Calculated properties

| Crystal | System | Method | Remark | Site spin magnetisation (Voronoi-cell integration) [electrons] |
|---|---|---|---|---|
| Si-I | substitutional thallium atom (Tl(Si)), charge 0, spin 1/2, about C3v symmetry, nucleus: Tl with 4 Si at 2.52 to 2.64 Å, part of the defect, 2.64 Å from the atom with the most spin | DD-PBE0 on HSE06 geometries | probably depends on the cell's size | 0.077 |